First-principles data

alpha-cristobalite SiO2 (101) surface carrying 4.9 × 10¹⁴ single silanols/cm², band of the Zr-O stretch of OH bonded to Zr (the lower in wavenumber of 2 such; 2 modes per cell) at the reacting site before the step Zr-O-H* + Hf(NMe2)4 → Zr-O-Hf(NMe2)3* + HNMe2 (earlier: ZrCl4 binds at O-H and loses Cl as HCl, then H2O replaces the grafted group's Cl with OH, releasing HCl (three times)), 1.6 nm² cell
functional: r2SCAN+rVV10
⟨d⟩ of the stretching bonds: 2.025 Å
k∥ (Cartesian, interatomic, along the bond): 13.9 eV/Å²